{"compound": "Ni2B", "space_group": "I4/mcm", "system": "(101) surface, 6.4 Å film", "method": "vdW-DF2", "workfunction [eV]": 4.92}
{"compound": "TiO", "space_group": "P-62m", "system": "(10-10) surface, 7.1 Å film", "method": "MACE-MPA-0 (machine-learned potential)", "surface energy [J/m^2]": 1.16}
{"compound": "ordered Ge₀.₅Si₀.₅O₂", "space_group": "Cmmm", "system": "(100) facet, 9.2 Å film", "method": "HSE06@PBE", "E_vac − E_CBM [eV]": 4.97}
{"compound": "Ni4AuCuSn2", "space_group": "R-3m", "method": "r²SCAN", "formation enthalpy [eV per atom]": -0.07}
{"compound": "Ti₂ZrBa₃O₉", "space_group": "Cmm2", "system": "neutral vacant O site (next to 1 Ti), 30-atom cell", "method": "PBEsol", "remark": "doubtful: the moment doesn't fit the electron count, so bands are partly filled on this k-mesh", "total magnetic moment per cell [Bohr magnetons]": 1.29, "maximum local spin moment [Bohr magnetons]": 0.215}
{"compound": "Mo4Se5S3", "space_group": "Cm", "method": "r²SCAN+D3(BJ)", "unit-cell edge length a [Å]": 26.18, "lattice parameter b [Å]": 3.251, "cell length c [Å]": 5.623, "β (conventional cell) [deg]": 101.8}
{"compound": "GaSrSiH", "space_group": "P3m1", "system": "(112̄0) facet, 8.4 Å film", "method": "r²SCAN", "calculated Eg^dir [eV]": 0.861}
{"compound": "InNiAg", "space_group": "I4mm", "system": "(100) facet, 4.7 Å film", "method": "LDA", "remark": "doubtful", "D(E) averaged from about 0.2 eV below to about 0.2 eV above EF [states/eV per atom]": 0.735}
{"compound": "AlMn₃C", "space_group": "Pm3̄m", "system": "B at the C position, 12.5% B", "method": "PBEsol", "D(E) averaged from about 0.4 eV below to about 0.4 eV above EF [states/eV per atom]": 0.863, "spin polarization near EF [%]": -27.48, "total magnetic moment per cell [Bohr magnetons]": 31.84, "maximum local spin moment [Bohr magnetons]": 1.196}
{"compound": "Al3GaSb4", "space_group": "P-43m", "method": "r²SCAN", "formation enthalpy [eV per atom]": -0.27}
{"compound": "ordered Mg₀.₂Zn₀.₈S₀.₂Se₀.₈", "space_group": "R3m", "system": "neutral vacant Se site (site 1 of 4), 30-atom cell, from the pure elements", "method": "LDA", "remark": "doubtful: it includes the strain energy of another functional's geometry", "formation enthalpy [eV]": 3.57}
{"compound": "ordered Cd₀.₅Hg₀.₅S₀.₅Te₀.₅", "space_group": "Pmm2", "method": "MACE-MPA-0 (machine-learned potential)", "bulk modulus K [GPa]": 39}
{"compound": "CoPd", "space_group": "R-3m", "system": "neutral N interstitial, 32-atom cell", "method": "PBEsol", "maximum host-atom displacement [Å]": 0.138}
{"compound": "ordered Sc₀.₅Al₀.₅N", "space_group": "P4/mmm", "system": "(110) facet, 8.7 Å film", "method": "rev-vdW-DF2", "E_vac − E_VBM [eV]": 3.93}
{"compound": "1T-hafnium diselenide", "system": "2D sheet, 1 layer", "method": "LAK", "E_vac − E_VBM [eV]": 5.87}
{"compound": "Sr2Pb3", "space_group": "P4/mbm", "system": "(100) surface, 8.4 Å film", "method": "r²SCAN+D3(BJ)", "D(E) averaged from about 0.2 eV below to about 0.2 eV above EF [states/eV per atom]": 0.679}
{"compound": "In₃P₂As", "space_group": "I4̄m2", "system": "neutral vacant In site (next to 4 P), 30-atom cell", "method": "PBE", "total magnetic moment per cell [Bohr magnetons]": 1.073, "maximum local spin moment [Bohr magnetons]": 0.074}
{"compound": "Hg₂GeO₄", "space_group": "Fddd", "system": "2D sheet, 2 layers", "method": "HSE06@PBE", "E_vac − E_CBM [eV]": 4.27}
{"compound": "chalcopyrite magnesium germanium phosphide", "system": "(110) facet, 4.1 Å film", "method": "PBE", "calculated VBM–CBM gap [eV]": 1.38, "experiment": "bulk MgGeP2 (sphalerite, F-43m): band gap 2.0 eV"}
{"compound": "In₅Ag₂", "space_group": "C2/m", "method": "PBEsol", "D(E) averaged from about 0.4 eV below to about 0.4 eV above EF [states/eV per atom]": 0.417}
{"compound": "AlGa₂As₃", "space_group": "Imm2", "system": "(010) facet, 18.1 Å film", "method": "PET-OMat-S (machine-learned potential)", "surface energy [J/m^2]": 0.56}
{"compound": "Zn₂PCl", "system": "2D sheet", "method": "PBE", "calculated VBM–CBM gap [eV]": 0.15}
{"compound": "ordered W₀.₇₅Mo₀.₂₅Se₂", "space_group": "P6̄m2", "system": "neutral Se on the W site (site 2 of 2), 36-atom cell", "method": "rev-vdW-DF2", "average nearest-neighbor outward relaxation at the defect site [Å]": 0.138, "maximum host-atom displacement [Å]": 0.188}
{"compound": "CuNiCo", "space_group": "I4mm", "system": "(100) facet, 3.7 Å film", "method": "PBEsol", "surface energy [J/m^2]": 2.52}